First-principles data

DD-r²SCAN predicts that a magnesium–fluorine defect pair (Mg_{Si}–F_{O}) in α-quartz O2Si (net spin 0 μB at charge +1 and 1 μB at charge 0) (remark: it has rearranged away from the named sites; a lower electronic state was found; one vibration describes it poorly; such values missed their lab check) has a Huang–Rhys factor S for relaxation in charge state +1 from the geometry of charge state 0 of 68, an effective phonon energy ħΩ in charge state +1, along the +1/0 configuration coordinate of 53 meV, a Huang–Rhys factor S for relaxation in charge state 0 from the geometry of charge state +1 of 220, an effective phonon energy ħΩ in charge state 0, along the +1/0 configuration coordinate of 28 meV and a PL FWHM (0 K, electron capture, initial charge +1) of 1.01 eV.